Crystal	Symmetry	Case	Functional	Remark	Energy of formation [eV]
copper aluminium ditelluride	-	point defect V_Cu× in a sheet, 36 atoms per supercell, pure elements as reference	r2SCAN+D3(BJ)	-	0.08
Ga5AlN6	Pmm2, No. 25	point defect V_N× (site 4 of 4), 48 atoms per supercell, pure elements as reference	HSE06 hybrid DFT	doubtful: it includes the strain energy of another functional's geometry	4.33
CaCuO2	Cmmm	neutral Cu vacancy (10-fold site), 32-atom cell, from the pure elements	BEEF-vdW	doubtful: it includes the strain energy of another functional's geometry	0.32
Sc5Te2	Cmcm, No. 63	point defect V_Sc× (site 2 of 5), 28-atom cell, Sc-rich growth conditions	r2SCAN+SOC	doubtful: it includes the strain energy of another functional's geometry	0.38
palladium monotelluride	R-3m, No. 166	point defect H_i×, 28-atom cell, Te-rich growth conditions	r2SCAN meta-GGA	doubtful: it includes the strain energy of another functional's geometry	1.20
LaTl2P2S7	C2/m, No. 12	point defect Cu_i×, 24 atoms per supercell, pure elements as reference	DFT (PBEsol)	-	1.25
Sr3PbTe4	P4/mmm, No. 123	point defect Sr_i×, 32 atoms per supercell, pure elements as reference	r2SCAN meta-GGA	-	-0.67
Ca3GeN3	R-3, No. 148	point defect V_N×, 28 atoms per supercell, pure elements as reference	MACE-MPA-0 (machine-learned potential)	-	1.82
Ca5Sn3H	Fmmm, No. 69	point defect V_Ca× (4-fold site), 36 atoms per supercell, pure elements as reference	HSE06 hybrid DFT	doubtful: it includes the strain energy of another functional's geometry	2.73
tantalum diarsenide	C2/m, No. 12	point defect Ta_As× (8-fold site), 36-atom cell, Ta-rich growth conditions	HSE06 hybrid DFT	doubtful: it includes the strain energy of another functional's geometry	2.51
Co2Hf3Si4	C2/m, No. 12	point defect Co_Si× (3-fold site), 27 atoms per supercell, pure elements as reference	r2SCAN meta-GGA	-	0.50
Ta2WSi2	P4/mbm, No. 127	point defect V_Ta×, 30 atoms per supercell, pure elements as reference	r2SCAN meta-GGA	-	1.81
PtNiCu6	C2/m, No. 12	point defect Ni_Pt×, 32 atoms per supercell, pure elements as reference	DFT (PBEsol)	-	0.55
tungsten diarsenide	C2/m, No. 12	point defect Au_i×, 36-atom cell, W-rich growth conditions	DFT (PBEsol)	-	4.64
Ti5Ni4P4	P-1, No. 2	point defect V_Ti× (4-fold site), 26 atoms per supercell, pure elements as reference	HSE06 hybrid DFT	doubtful: it includes the strain energy of another functional's geometry	3.54
InGa5AlAs7	R3m, No. 160	point defect V_As× (site 1 of 7), 42 atoms per supercell, pure elements as reference	DFT (PBEsol)	doubtful: the cells may differ in a second way, such as a distortion that only some of them made, so their differences needn't come from the stated change	3.06
Ta2Mo2S3Se5	P3m1	neutral Ta vacancy (next to 3 S and 3 Se), 36-atom cell, from the pure elements	HSE06 hybrid DFT	doubtful: it includes the strain energy of another functional's geometry	4.61
Mn3Pt12Sn	P4/mmm, No. 123	point defect V_Pt× (site 3 of 5), 32 atoms per supercell, pure elements as reference	DFT (PBEsol)	-	2.02
Sc2GaAl3N6	P3m1	neutral N vacancy (site 6 of 6), 48-atom cell, from the pure elements	MACE-MPA-0 (machine-learned potential)	-	3.86
montebrasite (LiHAlPO5)	-	point defect V_Al× (site 2 of 2), 36 atoms per supercell, pure elements as reference	r2SCAN+rVV10	-	14.20
V2Ni9Ge	P4/mmm, No. 123	point defect v_V×, 48 atoms per supercell, pure elements as reference	r2SCAN meta-GGA	-	1.24
PtTiNb2S8	P3m1, No. 156	point defect V_Nb× (site 1 of 2), 36 atoms per supercell, pure elements as reference	r2SCAN+D3(BJ)-ATM+SOC	doubtful: it includes the strain energy of another functional's geometry	5.53
RhBiS2	R-3m, No. 166	point defect S_Rh×, 28 atoms per supercell, pure elements as reference	SevenNet-l3i5 (machine-learned potential)	-	2.49
PdAg5Sn2	P3m1, No. 156	point defect V_Pd×, 32 atoms per supercell, pure elements as reference	r2SCAN meta-GGA	doubtful: it includes the strain energy of another functional's geometry	0.91
La3N2S	P-3m1	neutral S vacancy, 24-atom cell, from the pure elements	r2SCAN+SOC	-	5.11
WFe4Zn	F-43m, No. 216	point defect V_Zn×, 24 atoms per supercell, pure elements as reference	HSE06 hybrid DFT	doubtful: it includes the strain energy of another functional's geometry	2.91
IrCuAl2	Fm-3m, No. 225	point defect Ir_Cu×, 32 atoms per supercell, pure elements as reference	DFT (PBEsol)	-	-1.57
ScHfZr2	P4/mmm, No. 123	point defect V_Sc×, 32 atoms per supercell, pure elements as reference	vdW-DF-cx	doubtful: it includes the strain energy of another functional's geometry	2.65
Ga4Al3AsSb6	P1, No. 1	point defect As_Al× (site 1 of 3), 42 atoms per supercell, pure elements as reference	PET-OMat-S (machine-learned potential)	-	1.29
RaSr2F6	I4/mmm, No. 139	point defect H_i×, 36 atoms per supercell, pure elements as reference	rMS-RPBEl	doubtful: it includes the strain energy of another functional's geometry	2.60
NbRhP	Pnma	neutral P-on-Nb antisite, 24-atom cell, from the pure elements	r2SCAN meta-GGA	-	2.32
CaRuPd2Ga4	R-3m	neutral Ga-on-Pd antisite, 32-atom cell, from the pure elements	DFT-LDA	doubtful: it includes the strain energy of another functional's geometry	0.83